Simulation summary

Task: estimate the r2SCAN+U result for rhombohedral Li2ScPuO6 in R3, No. 146.
Answer: formation energy -2.7 eV/atom

Task: estimate the r2SCAN+rVV10 result for tetragonal CdZnGeSe4 in I-4, No. 82.
Answer: formation energy -0.6 eV/atom

Task: estimate the r²SCAN result for Ru5AuGa6 in Immm.
Answer: unscreened plasma energy of free electrons 4.42 eV, least unscreened plasma energy over polarisations 3.36 eV, lowest plasmon 19.10 eV, sunlight absorbed by an opaque piece 47 %, daylight through a 10 nm film 29 % and width of hyperbolic range 0.00 eV

Task: estimate the r2SCAN+U result for monoclinic Na3CoF7 in Cm, No. 8.
Answer: volume 13 Å³/atom